PBEsol predicts that the (110) surface of Y2NiF8 (C2/m) (11.0 Å film) has an electron affinity χ of 3.78 eV.

TASK predicts that Sn replacing Mo in scheelite-type BaMoO<sub>4</sub> (1 in 8) has a cell spin magnetic moment of 2.042 Bohr magnetons and a maximum site-projected spin moment of 0.389 Bohr magnetons.

r2SCAN+rVV10 gives V<sub>2</sub>Mo<sub>3</sub>Cr<sub>4</sub> (P-3m1) an E<sub>form</sub> of 0.07 eV per atom.

WC predicts that an Y<sub>5</sub>Ru<sub>4</sub>Ga(101) slab (P4/mmm) (13.3 Å film) has a vacuum work function of 3.13 eV.

r²SCAN gives a neutral S vacancy (site 5 of 6) in TiSn3S6Te2 (P3m1) (36-atom cell) an average DOS within approximately ±0.4 eV of the Fermi level of 0.262 states/eV per atom.

PBEsol+DMFT predicts that Ni<sub>3</sub>Sn<sub>2</sub>Sb (Cmcm) has a calculated electronic band gap of 0.00 eV.

PBEsol predicts that B<sub>3</sub>N<sub>2</sub>P (I-4m2) has a Debye temperature from elastic constants of 1448 K.

r²SCAN predicts that Ni<sub>4</sub>Cu<sub>2</sub>Ag (Amm2) has an atomic volume of 11.7 Å^3/atom.

MS0 predicts that a NaICl<sub>2</sub>(11-20) slab (P6<sub>3</sub>/mmc) (10.9 Å film) has a calculated smallest direct gap of 2.166 eV.

r2SCAN+D4 gives Cu<sub>3</sub>Si (P6<sub>3</sub>/mmc) an E<sub>form</sub> of -0.07 eV per atom. Measurements on Cu3Si (phase not stated) find a formation enthalpy of -13.6 kJ/mol.

vdW-DF2 predicts that Zr<sub>2</sub>N<sub>2</sub>O (I4/mmm) has a calculated electronic band gap of 1.81 eV.

PBEsol+DMFT gives Pd replacing Cr in L12 CrPt<sub>3</sub> (12.5% Pd) a maximum dynamically screened moment of a d shell in the paramagnetic state of 3.612 Bohr magnetons and a largest equal-time local magnetic moment of any d shell of 3.836 Bohr magnetons.

PBEsol predicts that a CsBH<sub>4</sub>(001) slab (F-43m) (3.6 Å film) has an electron affinity χ of 1.01 eV.

HSE06 predicts that Ta<sub>7</sub>Ir (Pm-3) has an average DOS within approximately ±0.4 eV of the Fermi level of 0.647 states/eV per atom.

HSE06 gives a neutral Ni-on-P antisite (5-fold site) in Ca2Ni3P4 (P-4m2) (36-atom cell, from the pure elements) (remark: doubtful: it includes the strain energy of another functional's geometry) an E<sub>form</sub> of 2.35 eV.

TASK gives a sheet of Li2PdBr6 (P-31m) (1 layer) an electron affinity χ of 5.82 eV.

r2SCAN+rVV10 predicts that Sr<sub>2</sub>Mn<sub>2</sub>SnO<sub>8</sub> (C2/m) has a magnetic moment per atom of 0.46 Bohr magnetons per atom.

r²SCAN gives the (100) surface of In2GaTe2Se (I4mm) (8.4 Å film) a surface energy per unit area of 0.16 J m⁻².

PET-OMAD-S (machine-learned potential) gives a BaCaZn(010) slab (C2/m) (6.7 Å film) a surface energy per unit area of 0.39 J m⁻².

HSE12s predicts that the (001) surface of Zr2O (P42/mnm) (8.1 Å film) has a vacuum work function of 3.32 eV.

r²SCAN gives Pb replacing Ga in In<sub>3</sub>GaNAs<sub>3</sub> (P1) (1 in 4) an average DOS within approximately ±0.4 eV of the Fermi level of 0.108 states/eV per atom.

r²SCAN predicts that P replacing Se in Cs<sub>2</sub>Cd<sub>2</sub>OSe<sub>2</sub> (C2/m) (1 in 8) has a calculated maximum bandgap in the neighbourhood of the Fermi energy of 1.213 eV and a calculated energy gap between occupied and unoccupied states of 0.421 eV.

rVV10 predicts that ordered Hf<sub>0.75</sub>Ti<sub>0.25</sub>S<sub>1.25</sub>Se<sub>0.75</sub> (Cm) has a lattice parameter along the a axis of 12.69 angstrom, a unit cell dimension b of 7.332 angstrom, a c of 5.968 angstrom, a crystal density of 5.865 g cm⁻³, a mean distance to the closest neighbouring atom of 2.540 angstrom and a lattice angle β of the conventional cell of 90.09 deg.

HISS gives Sc<sub>4</sub>AsTe<sub>4</sub> (I4/m) a calculated electronic band gap of 0.00 eV.

r²SCAN predicts that PdAu<sub>5</sub>InSb (Amm2) has an average DOS within approximately ±0.4 eV of the Fermi level of 0.302 states/eV per atom, a Hill-averaged shear modulus G<sub>H</sub> of 12.49 GPa, a polycrystalline Young's modulus (Hill) of 36.19 GPa, a max. Γ phonon freq. (computed cell) of 146.7 cm⁻¹, a mixing energy relative to Pd<sub>6</sub>InSb and Au<sub>6</sub>InSb in the P-6m2 structure of -11.91 meV/atom and a Poisson's ratio ν<sub>H</sub> in the Hill approximation of 0.449.

mTASK gives YCu<sub>2</sub>P<sub>2</sub> (P4/nmm) an average DOS within approximately ±0.4 eV of the Fermi level of 0.193 states/eV per atom.

HSE03 predicts that the (100) surface of V8Cr (I4/mmm) (4.4 Å film) has a calculated electronic band gap of 0.00 eV.

PBE0 gives Al replacing Cd (site 4 of 5) in ordered CdS<sub>0.4</sub>Se<sub>0.6</sub> (Cm) (1 in 15) (remark: doubtful) a cell spin magnetic moment of 0.000 Bohr magnetons and a maximum site-projected spin moment of 0.000 Bohr magnetons.

HSE06 predicts that ScHfPt6 (P4/mmm) has a calculated electronic band gap of 0.00 eV.

r²SCAN predicts that an InTaO<sub>4</sub>(100) slab (Cmmm) (6.8 Å film) has a surface energy per unit area of 1.82 J m⁻².

PBEsol gives B replacing O in Ti<sub>6</sub>CO<sub>2</sub> (P-31m) (1 in 6) a substitutional energy of 5.10 eV.

SOGGA gives Mn<sub>2</sub>Co<sub>3</sub>Ga (P-3m1) an average DOS within approximately ±0.4 eV of the Fermi level of 0.721 states/eV per atom, a spin polarization near the Fermi level of 70.22 % and a maximum site-projected spin moment of 2.655 Bohr magnetons.